Calculated properties

Formula; Symmetry; Case; Functional; Remark; Result; experimental value
ordered Ga0.5Al0.5P0.5As0.5; Pmm2; 1.5 GPa; PBEsol; -; "lowest Γ-point phonon frequency excluding acoustic modes (imaginary reported as negative) 90.50 cm⁻¹; average ε∞ 10.26; long-wavelength index of refraction (isotropic average) 3.203"; -
Rb2Pt3S4; Fmmm; -1% biaxial strain in the (001) plane; PBEsol; -; "maximum first-shell bond length around rubidium 4.525 Å; strain perpendicular to the (001) plane 1.085 %"; -
ZrMoSi2C4; P3m1; -; PBEsol; -; V/N 12.3 Å³ per atom; -
MgNi2Te3; P6322; -; PET-OMat-S (machine-learned potential); -; V/N 21.1 Å³ per atom; -
MnFe5Pt6 intermetallic; Cmmm; using the MnFe5Ni6 cell parameters; SevenNet-0 (machine-learned potential); -; "G_VRH 94.21 GPa; aggregate Young's modulus Y (VRH) 271.1 GPa; Poisson's ratio (Hill) 0.439; polycrystalline longitudinal sound velocity 6.829 km s⁻¹; polycrystalline shear wave velocity 2.259 km s⁻¹; ΘD (elastic) 341.3 K"; -
In2Hf2O7 (indium hafnium oxide); C2/m; -; r²SCAN+rVV10; -; ΔEf -2.76 eV per atom; -
δ-Ni2Al3; -; -; HSE06; -; ΔEf -0.68 eV per atom; formation enthalpy = -282.4 kJ/mol (hexagonal, 298 K)
Pd2MnGa intermetallic; Fm-3m; using the Co2MnGa cell parameters; PBEsol; -; maximum atom-resolved spin moment 3.232 μ_B; -
Cs4Ca4AsPSb2; Aem2; -; PET-OMat-S+D3(BJ) (machine-learned potential); -; "G_VRH 9.63 GPa; aggregate Young's modulus Y (VRH) 24.78 GPa; maximum zone-centre vibrational frequency of the computational cell 247.2 cm⁻¹; energy relative to the I4mm ordering -4.304 meV atom⁻¹; Poisson's ratio (Hill) 0.287; polycrystalline longitudinal sound velocity 2.933 km s⁻¹"; -
Ni5BiIn9 intermetallic; P31m; -; PET-OMat-S (machine-learned potential); -; ΔEf 0.02 eV per atom; -
lithium tetraselenophosphate (Li3PSe4); Pmn21; under biaxial strain of -2.4% in the (010) plane, other dimensions fixed; PBEsol; doubtful; hole eff. mass (directional harmonic avg.) 1.229 m_e; -
GaB4As3PSb; P1; at 12 GPa; PBEsol; -; hole eff. mass (directional harmonic avg.) 0.234 m_e; -
LaZn4Ga2; Cmmm; -; HSE06; -; ΘD (elastic) 307.9 K; -
Fe5CoPt4 intermetallic; Cmmm; -; PBEsol; -; "mass per unit volume 14.41 g/cm^3; average nearest-neighbour interatomic distance 2.579 Å; lattice constant a 3.763 Å; length of lattice vector b 18.63 Å; c lattice constant 3.677 Å; ⟨d⟩ from the Pt site to its 12 NNs 2.645 Å"; -
InYO2; Cccm; -; r2SCAN; -; ΔEf -2.15 eV per atom; -
Mn3Co4Ge (manganese cobalt germanide); P4/mmm; -; BEEF-vdW; -; "electronic density of states near the Fermi level (within about 0.4 eV) 0.671 states/eV per atom; spin polarization near EF 68.15 %; maximum atom-resolved spin moment 3.090 μ_B"; -
TiPdAu6 intermetallic; C2/m; [100] axis strained uniaxially by -2%; PBEsol; -; V/N 16.4 Å³ per atom; -
C4H9N7; P21/m; -; r²SCAN+D3(BJ); -; electron effective mass m* 2.05 m_e; -
KTlAu2I4; I222; -; PBEsol; -; ΔEf -0.66 eV per atom; -
Ca2Si3O8; C2/m; -; HSE06; -; "strong-absorption onset (α = 10 μm⁻¹) 8.054 eV; reflectance R at λ = 589 nm 6.673 %; real part of the complex refractive index at 589 nm 1.697; 589 nm extinction coefficient 0.000; real part of the complex refractive index at 193 nm 1.865; 193 nm extinction coefficient 0.000"; -
BeZn3Se4 (beryllium zinc selenide); P-43m; [001] axis strained uniaxially by +3%; MS-B86bl; -; electron effective mass m* 0.15 m_e; -
Sc4S3 (scandium sulfide); Cmmm; -; r2SCAN; -; electronic density of states near the Fermi level (within about 0.2 eV) 0.487 states/eV per atom; -
NiCo2Ge2 (nickel cobalt germanide); P4/mbm; using the PdCo2Ge2 cell parameters; PBEsol; -; electronic density of states near the Fermi level (within about 0.2 eV) 0.757 states/eV per atom; -
ordered MgBeS1.5Te0.5; Pmmm; -; r²SCAN+rVV10; doubtful: it includes the strain energy of another functional's geometry; ΔEf -0.87 eV per atom; -
ordered GaSe0.5S0.5; R3m; +2% (0001) biaxial strain; PET-OMat-S+D3(BJ) (machine-learned potential); -; V/N 23.7 Å³ per atom; -
Hf2TiS6; P-31m; -; r²SCAN+rVV10; -; "G_VRH 28.26 GPa; aggregate Young's modulus Y (VRH) 68.85 GPa; c11 155.3 GPa; c12 31.02 GPa; c13 9.13 GPa"; -
O1-nickel dioxide; -; [0001] axis strained uniaxially by +3%; HSE06+D3; -; "lattice constant a 2.759 Å; mass per unit volume 4.831 g/cm^3; average nearest-neighbour interatomic distance 1.847 Å; minimum distance from O to its nearest neighbors 1.847 Å; maximum first-shell bond length around oxygen 1.847 Å"; -
Zr3MoCN3; P4/mmm; -; HSE06; -; "electronic density of states near the Fermi level (within about 0.2 eV) 0.370 states/eV per atom; G_VRH 165.7 GPa; aggregate Young's modulus Y (VRH) 416.0 GPa; c11 546.2 GPa; c12 119.4 GPa; c13 148.6 GPa"; -
FrLiHgS2 (francium lithium mercury sulfide); I-4m2; -; PBEsol; -; "polycrystalline shear wave velocity 1.621 km s⁻¹; ΘD (elastic) 182.2 K"; -
IrTi4Al5 intermetallic; P4/mmm; -; PBEsol; -; bulk elastic modulus 133 GPa; -
LaAu4Ge3 (lanthanum gold germanide); P4/mmm; -; r2SCAN; -; V/N 20.4 Å³ per atom; -
Li2HfS2Se; C2/m; -; r2SCAN; doubtful: it includes the strain energy of another functional's geometry; ΔEf -1.60 eV per atom; -